formula & case & functional & remark & energy relative to the separated atoms at R = 2 Å [eV] & energy relative to the separated atoms at R = 2.4 Å [eV] & energy relative to the separated atoms at R = 2.6 Å [eV] \\
\hline
an isolated pair of neutral In and Hf atoms & lowest electronic state found, relative to the separate atoms & scalar-relativistic MP2 & not checked against measurements; lacks spin-orbit coupling, which matters here & 4.040 & -0.783 & -1.064 \\